DFT results

Q: What does r2SCAN meta-GGA give for Ag₅Bi₂O₆ [P3̄1m]?
A: The Fermi-level DOS projected onto Ag 4d orbitals (per eV per Ag atom) is 0.071, the Fermi-level DOS projected onto Bi 6s orbitals (per eV per Bi atom) is 0.41, the Fermi-level DOS projected onto Bi 6p orbitals (per eV per Bi atom) is 0.008 and the Fermi-level DOS projected onto O 2p orbitals (per eV per O atom) is 0.46.

Task: estimate the r2SCAN meta-GGA result for SrCaZnIn [F4̄3m].
Answer: Fermi-level DOS projected onto Sr 4d orbitals (per eV per Sr atom) 0.52, Fermi-level DOS projected onto Ca 3d orbitals (per eV per Ca atom) 0.41, Fermi-level DOS projected onto Zn 3d orbitals (per eV per Zn atom) 0.007, Fermi-level DOS projected onto In 5s orbitals (per eV per In atom) 0.022 and Fermi-level DOS projected onto In 5p orbitals (per eV per In atom) 1.01

Q: What does r2SCAN meta-GGA give for La₃Co₄ [Immm]?
A: The Fermi-level DOS projected onto La 5d orbitals (per eV per La atom) is 0.29, the Fermi-level DOS projected onto La 4f orbitals (per eV per La atom) is 0.023 and the Fermi-level DOS projected onto Co 3d orbitals (per eV per Co atom) is 0.23.

Q: What does r2SCAN meta-GGA give for La₂NiIr₃As₄ [P4̄m2]?
A: The Fermi-level DOS projected onto La 5d orbitals (per eV per La atom) is 0.40, the Fermi-level DOS projected onto La 4f orbitals (per eV per La atom) is 0.095, the Fermi-level DOS projected onto Ni 3d orbitals (per eV per Ni atom) is 1.00, the Fermi-level DOS projected onto Ir 5d orbitals (per eV per Ir atom) is 0.47, the Fermi-level DOS projected onto As 4s orbitals (per eV per As atom) is 0.042 and the Fermi-level DOS projected onto As 4p orbitals (per eV per As atom) is 0.25.

Q: What does r2SCAN meta-GGA give for Fe₂Co₃ [I4/mmm]?
A: The Fermi-level DOS projected onto Fe 3d orbitals (per eV per Fe atom) is 0.19 and the Fermi-level DOS projected onto Co 3d orbitals (per eV per Co atom) is 0.43.

Q: What does r2SCAN meta-GGA give for TaVNi [Imma]?
A: The Fermi-level DOS projected onto Ta 5d orbitals (per eV per Ta atom) is 1.03, the Fermi-level DOS projected onto V 3d orbitals (per eV per V atom) is 1.31 and the Fermi-level DOS projected onto Ni 3d orbitals (per eV per Ni atom) is 0.70.

Task: estimate the r2SCAN meta-GGA result for Sr3Ga3Al [C2/m].
Answer: Fermi-level DOS projected onto Sr 4d orbitals (per eV per Sr atom) 0.40, Fermi-level DOS projected onto Ga 4s orbitals (per eV per Ga atom) 0.020, Fermi-level DOS projected onto Ga 4p orbitals (per eV per Ga atom) 0.58 and Fermi-level DOS projected onto Al 3p orbitals (per eV per Al atom) 0.22

Q: What does r2SCAN meta-GGA give for HfAl₄C₄ [P3̄m1]?
A: The Fermi-level DOS projected onto Hf 5d orbitals (per eV per Hf atom) is 0.16, the Fermi-level DOS projected onto Al 3p orbitals (per eV per Al atom) is 0.010 and the Fermi-level DOS projected onto C 2p orbitals (per eV per C atom) is 0.21.